First-principles data

Ba₂CuO₂ClBr (I4mm), on the lattice of Sr2CuO2ClBr | PBEsol+DMFT | computed band gap E_g: 1.23 eV
Ni₂CoSi (F4̄3m) | HSE06 hybrid DFT | computed band gap E_g: 0.00 eV
C₉H₅N (P1̄), +3% biaxial strain in the (010) plane, other dimensions held | optB88-vdW | computed band gap E_g: 2.91 eV
Ca₂Pt₂Al (Immm), +1.5% uniaxial strain along [001] | BLYP | computed band gap E_g: 0.00 eV